Simulation summary

rhombohedral Y3MgCu4 intermetallic [R-3m] by r²SCAN -> states at the Fermi level per eV per atom of its element (Y 4d) 0.96, states at the Fermi level per eV per atom of its element (Cu 3d) 0.10
monoclinic rubidium thallium neptunium telluride RbTlNpTe3 [P2_1/m] by r²SCAN+rVV10 -> states at the Fermi level per eV per atom of its element (Tl 6s) 0.12, states at the Fermi level per eV per atom of its element (Tl 6p) 0.052, states at the Fermi level per eV per atom of its element (Np 6d) 0.088, states at the Fermi level per eV per atom of its element (Np 5f) 0.56, states at the Fermi level per eV per atom of its element (Te 5s) 0.002, states at the Fermi level per eV per atom of its element (Te 5p) 0.22
Rh7Sb [Fm-3m] by r²SCAN -> states at the Fermi level per eV per atom of its element (Rh 4d) 1.08, states at the Fermi level per eV per atom of its element (Sb 5s) 0.14, states at the Fermi level per eV per atom of its element (Sb 5p) 0.069
monoclinic Sr2GeSbAs [P2_1/m] by r²SCAN+rVV10 -> states at the Fermi level per eV per atom of its element (As 4p) 0.11
orthorhombic strontium tin telluride SrSnTe3 [Pnma] by r²SCAN+rVV10 -> states at the Fermi level per eV per atom of its element (Sr 4d) 0.066, states at the Fermi level per eV per atom of its element (Sn 5s) 0.15, states at the Fermi level per eV per atom of its element (Sn 5p) 0.10, states at the Fermi level per eV per atom of its element (Te 5s) 0.011, states at the Fermi level per eV per atom of its element (Te 5p) 0.34
orthorhombic europium silicide Eu2Si [Pnma] by r²SCAN -> states at the Fermi level per eV per atom of its element (Eu 5d) 0.10, states at the Fermi level per eV per atom of its element (Eu 4f) 0.23, states at the Fermi level per eV per atom of its element (Si 3p) 0.10
orthorhombic MnRu6Ga5 intermetallic [Cmmm] by r²SCAN -> states at the Fermi level per eV per atom of its element (Mn 3d) 0.35, states at the Fermi level per eV per atom of its element (Ru 4d) 1.25, states at the Fermi level per eV per atom of its element (Ga 4s) 0.014, states at the Fermi level per eV per atom of its element (Ga 4p) 0.13
orthorhombic Mg3PtAu intermetallic [Fmmm] by r²SCAN -> states at the Fermi level per eV per atom of its element (Pt 5d) 0.12, states at the Fermi level per eV per atom of its element (Au 5d) 0.063
tetragonal YCu2GaAl intermetallic [P4/nmm] by r²SCAN -> states at the Fermi level per eV per atom of its element (Y 4d) 0.88, states at the Fermi level per eV per atom of its element (Cu 3d) 0.13, states at the Fermi level per eV per atom of its element (Ga 4s) 0.045, states at the Fermi level per eV per atom of its element (Ga 4p) 0.57, states at the Fermi level per eV per atom of its element (Al 3p) 0.35
monoclinic Y2NiPt intermetallic [P2_1/m] by r²SCAN -> states at the Fermi level per eV per atom of its element (Y 4d) 0.79, states at the Fermi level per eV per atom of its element (Ni 3d) 0.33, states at the Fermi level per eV per atom of its element (Pt 5d) 0.11
tetragonal Hf8Al intermetallic [I4/mmm] by r²SCAN -> states at the Fermi level per eV per atom of its element (Hf 5d) 0.79, states at the Fermi level per eV per atom of its element (Al 3p) 0.24
cubic LaYNi4 intermetallic [F-43m] by r²SCAN -> states at the Fermi level per eV per atom of its element (La 5d) 0.30, states at the Fermi level per eV per atom of its element (La 4f) 0.052, states at the Fermi level per eV per atom of its element (Y 4d) 0.32, states at the Fermi level per eV per atom of its element (Ni 3d) 0.31